[BEEF-vdW] ordered CdS0.2Se0.8 (space group I4/mmm): formation energy = -0.50 eV/atom
[r2SCAN meta-GGA] InGa4Al3Sb8 (space group R3m): hole mass (harmonic mean over directions) = 0.137 m_e
[DFT (PBEsol)] SrZnAsH (space group P3m1) (remark: doubtful): mean electronic relative permittivity = 10.76, long-wavelength refractive index (mean over directions) = 3.281
[WC] ordered Si0.5Sn0.25Ge0.25 (space group Cc), uniaxial strain ε = +2% along [001]: energy relative to the unstrained cell = 3.394 meV/atom, uniaxial stress, positive in tension = 2.345 GPa
[HSE06 hybrid DFT] Ti6FeRuRh4 (space group I4/mmm): formation energy = -0.76 eV/atom
[HSE06+BSE] GaAl6BN8 (space group P-4m2), +2% biaxial strain in the (001) plane, other dimensions held: refractive index at 589 nm with excitons = 2.269
[r2SCAN meta-GGA] Zr3ScAu4 (space group I4mm): density = 11.55 g/cm³, mean distance to the nearest neighbour = 2.857 Å, lattice constant a = 5.017 Å, lattice constant c = 12.64 Å, mean distance from Zr to its 14 nearest neighbours = 3.186 Å, mean distance from Sc to its 14 nearest neighbours = 3.183 Å
[PET-OMat-S (machine-learned potential)] BaSnV2O8 (space group P-3m1): volume = 17.2 Å³/atom